First-principles data

We ran DFT (r2SCAN) on trigonal La2MgGa6 (#164) and found that its lowest antisite pair formation energy is 0.61 eV. We ran r2SCAN+rVV10 on La3HfBi5 (P63/mcm) and found that its lowest antisite pair formation energy is 2.68 eV. We ran DFT (r2SCAN) on Ta3Zn2N (P4132) and found that its lowest antisite pair formation energy is 3.11 eV. We ran DFT (r2SCAN) on MgAgAs-type ErPdSb (remark: another defect is cheaper) and found that its lowest antisite pair formation energy is 6.73 eV. When tetragonal SrRu2B2 (#139) is calculated with DFT (r2SCAN), the lowest antisite pair formation energy is 3.77 eV. When tetragonal Al2SiTe (#122) is calculated with DFT (r2SCAN), the lowest antisite pair formation energy is 0.77 eV. We ran r2SCAN+rVV10 on trigonal Tl2PbS2 (#164) and found that its lowest antisite pair formation energy is 0.52 eV. We ran DFT (r2SCAN) on orthorhombic MnRh5Zn6 (#71) and found that its lowest antisite pair formation energy is 0.06 eV. We ran r2SCAN+rVV10 on monoclinic Tl3Te2S4 (#15) and found that its lowest antisite pair formation energy is 0.55 eV. We ran DFT (r2SCAN) on orthorhombic NiBe2 (#70) and found that its lowest antisite pair formation energy is 1.38 eV. We ran DFT (r2SCAN) on orthorhombic MnNi2 (#65) (elements: metals) and found that its lowest antisite pair formation energy is 0.43 eV. When tetragonal Y2Ni2In (#127) is calculated with DFT (r2SCAN), the lowest antisite pair formation energy is 1.76 eV. We ran DFT (r2SCAN) on orthorhombic ScCuAl (#74) and found that its lowest antisite pair formation energy is 0.06 eV. We ran DFT (r2SCAN) on tetragonal KLiS (#129) and found that its lowest antisite pair formation energy is 2.15 eV. When orthorhombic Y3AsSe2 (#71) is calculated with r2SCAN+rVV10, the lowest antisite pair formation energy is 10.96 eV. We ran DFT (r2SCAN) on Li2FePd3 (P4/mmm) (elements: metals) and found that its lowest antisite pair formation energy is -0.28 eV. We ran DFT (r2SCAN) on orthorhombic Mn5Ni (#38) and found that its lowest antisite pair formation energy is 0.16 eV. We ran DFT (r2SCAN) on orthorhombic NbNiP (#62) and found that its lowest antisite pair formation energy is 2.87 eV. When tetragonal Y4ThPd15 (#123) is calculated with DFT (r2SCAN), the lowest antisite pair formation energy is -0.30 eV. We ran DFT (r2SCAN) on In2AsP (P-4m2) and found that its lowest antisite pair formation energy is 3.20 eV. When rhombohedral Y2Mn5Co12 (#166) is calculated with DFT (r2SCAN), the lowest antisite pair formation energy is -0.41 eV. We ran DFT (r2SCAN) on tetragonal V2Ga5 (#127) (elements: metals) and found that its lowest antisite pair formation energy is 2.69 eV. When monoclinic FeSi3 (#11) is calculated with DFT (r2SCAN), the lowest antisite pair formation energy is 3.11 eV. We ran DFT (r2SCAN) on monoclinic La6BiSe3 (#11) (remark: another defect is cheaper) and found that its lowest antisite pair formation energy is 3.22 eV. We ran DFT (r2SCAN) on tetragonal RuAl2 (#139) and found that its lowest antisite pair formation energy is 3.38 eV. When tetragonal MnIr4 (#87) is calculated with DFT (r2SCAN), the lowest antisite pair formation energy is 0.32 eV. When cubic Sm3SnN (#221) is calculated with DFT (r2SCAN), the lowest antisite pair formation energy is 4.75 eV. When NbMnSi (P-62m) is calculated with DFT (r2SCAN), the lowest antisite pair formation energy is 1.72 eV. We ran DFT (r2SCAN) on Ba4Ag4Ge2Te9 (Pbam) (remark: another defect is cheaper) and found that its lowest antisite pair formation energy is 1.89 eV. When Zr2VAl3 (P63/mmc) (elements: metals) is calculated with DFT (r2SCAN), the lowest antisite pair formation energy is 0.70 eV. We ran r2SCAN+rVV10 on hexagonal La3NbSb5 (#193) and found that its lowest antisite pair formation energy is 3.03 eV. We ran r2SCAN+rVV10 on chalcopyrite CuInSe2 (I-42d) (elements: metals) and found that its lowest antisite pair formation energy is 0.78 eV.